Simulation summary

| Formula | Symmetry | System | Method | Remark | Result |
|---|---|---|---|---|---|
| beta-gallium oxide | - | complex formed by Li on the Ga site and S on the O site (Li_Ga–S_O), charge +2, on the Ga site with 6 O at 1.94 to 2.07 Å and the O site with 4 Ga at 1.87 to 2.07 Å, atom: S with 2 O at 1.60 Å, 1 Li at 2.30 Å and 1 Ga at 2.41 Å, part of the defect | PBEsol ΔSCF on r2SCAN geometries | such values missed their lab check, which had only other elements | core-level S 2p binding-energy shift (relative to S on O's site at charge 0) 4.82 eV |
| the reaction Al(CH3)3* + MoO2I2* → Al(CH3)3I* + MoO2I* on Mo(111) | - | - | optB88-vdW//rev-vdW-DF2 | this method puts whole depositions too far uphill; a bond is so stretched that an adsorbate may be little more than its pieces; a pose with a barely broken bond is lower | reaction energy (each species adsorbed separately) 1.80 eV |
| a-InGaO (In:Ga = 3:1) | - | O atom (neighbours In at 2.09 Å (which has 5 O), In at 2.16 Å (6 O), In at 2.21 Å (5 O); 2.58 Å from the defect) at interstitial H (charge -1; as H on metal; nearest metals In at 1.7 Å, In at 2.0 Å, In at 3.0 Å, In at 3.3 Å and In at 3.4 Å) | DFT (r2SCAN) | such values missed their lab check; a learned potential made the glass; usually not the lowest form at this charge | quadrupole coupling C_Q of ¹⁷O 4.38 MHz; field-gradient asymmetry η 0.41 |
| exchange reaction SnCl4(g) + Ga(CH3)3(g) → Sn(CH3)Cl3(g) + Ga(CH3)2Cl(g) | - | - | ωB97M-V//ωB97X-D3(BJ) | - | Eckart tunneling factor at the highest transition state (100 °C) 1; Eckart tunneling factor at the highest transition state (200 °C) 1; Eckart tunneling factor at the highest transition state (300 °C) 1; Eckart tunneling factor at the highest transition state (400 °C) 1 |
| nitrogen vacancy near the Al2SiO5/GaN(0001) interface | - | d = 4.1 Å from interface 1 into GaN, (0001) Ga-face of GaN abutting Al2SiO5, NN: 4 Ga | hybrid DFT (HSE06) | one site in one model; a metastable level; this method missed its lab check | vertical level above valence band of GaN (charge +2 to +1) 1.34 eV; relaxation energy after the vertical transition (charge +2 to +1) 0.96 eV; vertical level above valence band of GaN (charge +1 to +2) -0.43 eV; relaxation energy after the vertical transition (charge +1 to +2) 0.81 eV; mass-weighted displacement ΔQ between the charge states (+2/+1) 3.7 amu^½ Å |
| reaction Ru(C2H5)Cp(CO)2* → Ru(cyclo[CCHCHCHCH])(C2H5)(CO)2* + H* on Ru(0001) precovered with 5.0 O per nm² | - | simulation cell of 1.59 nm² in the surface plane | harmonic transition-state theory on optB88-vdW//rev-vdW-DF2 | the same calculation in rev-vdW-DF2 missed its lab check on clean surfaces' barriers; may be too fast, as any rise to the separated fragments isn't counted | log10 of the forward rate constant in s⁻¹ (200 °C) 6.5; log10 of the forward rate constant in s⁻¹ (300 °C) 7.5; log10 of the forward rate constant in s⁻¹ (400 °C) 8.2 |
| alpha-cristobalite SiO2 (101) surface, single silanol coverage 4.9 /nm² | - | reaction O-Fe(C5H5)* + NH3 → O-Fe(NH2)* + CpH (co-reactant's ligand exchange; following O-H* + FeCp2 → O-Fe(C5H5)* + CpH; the grafted Fe is bonded to one O and one OH of the surface), 1.63 nm² slab cell | r2SCAN+rVV10 | - | length of the new Fe-N bond in the product 1.90 Å |
| surface step CH3C(O)CHC(CH2)O* + O* → CH2C(O)CHC(CH2)O* + OH* on the (100) face of rhodium | - | - | rev-vdW-DF2 | a lower path, on which other bonds change too, may exist | C-H distance in the transition state (breaking bond) 1.39 Å; H-O distance in the transition state (forming bond) 1.21 Å; magnitude of the transition state's imaginary frequency (rigid slab) 1135 cm-1; net Bader charge on the adsorbate in the transition state -1.38 e; zero-point correction to the forward barrier -0.11 eV |
| cobalt | Fm-3m | close-packed ledge of type A, with a fourfold microfacet, on (111)-oriented surfaces, obtained from the unreconstructed stepped (112) surface with single-layer steps and 5.7 Å terraces | RPBE on rescaled PBEsol geometries | the same calculation in r2SCAN+rVV10 missed its lab check | step formation energy per period 420 meV; step formation energy per length 167.2 meV/Å |
| an extra C atom in amorphous Ta50C25N25 | - | in one cell, at the most stable site, with nearby atoms C 1.46, Ta 2.14, Ta 2.28, Ta 2.39, Ta 2.46, Ta 2.47, Ta 2.68 Å away, without zero-point energy | RPBE on rescaled r2SCAN geometries | not checked against measurements; a learned potential made the glass | solution energy at the most stable site (per atom, from diamond) -0.37 eV |
| monoclinic zirconia | P21/c | complex formed by Al on the Zr site and Ge on the Zr site (Al_Zr–Ge_Zr), charge state -3 | DFT (r2SCAN) | - | Bader charge of O (one atom 0.8 Å from the defect's centre) -1.42 e; Bader charge of O (one atom 2.1 Å from the defect's centre) -1.39 e; Bader charge of O (one atom 2.4 Å from the defect's centre) -1.41 e; Bader charge of O (one atom 2.8 Å from the defect's centre) -1.31 e; Bader charge of Zr (one atom 2.8 Å from the defect's centre) 2.63 e; Bader charge of O (one atom 3.0 Å from the defect's centre, the lower in value of 2 sorts there) -1.44 e |
| amorphous oxide with a metal composition of In:Ga:Zn = 2:1:3 | - | O atom (bonded to 1 In, 1 Ga and 2 Zn; 3.38 Å from the defect) at an O vacancy (charge +2; the missing O was bonded to 1 Ga and 3 Zn; nearest metals Zn at 2.2 Å, Ga at 2.2 Å, Zn at 2.2 Å, Zn at 2.6 Å and Ga at 3.2 Å) | LAK on r2SCAN geometries | such values missed their lab check; a learned potential made the glass; includes a lasting rearrangement of the glass; the sign means little, as η is near 1 | quadrupole coupling C_Q of ¹⁷O -2.65 MHz |
| interstitial O near the interface of nitrided SiO2 on Si(110) | - | 1.9 Å into the Si from interface 1, bonded to 2 Si at charge 0 | hybrid DFT (HSE06) | one site in one model | net spin moment (charge state 0) 0.00 μB; length of the O atom's shortest bond, to Si (charge state 0) 1.607 Å; intrinsic atomic orbital (IAO) charge of the O atom (charge state 0) -0.92 e |
| otherwise H-covered Si(001)-2×1 | - | reaction Ge2H5* + H* → GeH2* + GeH4(g) (elimination from an adsorbed fragment; the group's GeH3 leaves with the other site's H, and its Ge atom bonds to that site) at the two atoms of one dimer (Ge-Ge2H5 and Ge-H), 2.36 nm² cell | rev-vdW-DF2//r2SCAN+rVV10 | not checked against measurements; other bonds change too | reverse barrier (largest rise from a minimum to a saddle) 0.90 eV |
| Zn4SeS3 | P-43m | Ta on the Zn site (Ta_Zn), chemically ordered alloy | DFT (r2SCAN) | - | Bader charge of the Ta atom (defect charge +3) 2.11 e; Bader charge of the Ta atom (defect charge +2) 1.90 e; Bader charge of the Ta atom (defect charge +1) 1.64 e; Bader charge of the Ta atom (defect charge 0) 1.35 e; Bader charge of the Ta atom (defect charge -1) 1.41 e |
| amorphous phase of Ru48Al12N40 | - | melt-and-quench method | LDA on PBEsol geometries | some light atoms bonded to each other; not fully relaxed; a learned potential made the glass | density of states at the Fermi level 0.59 states/(eV atom) |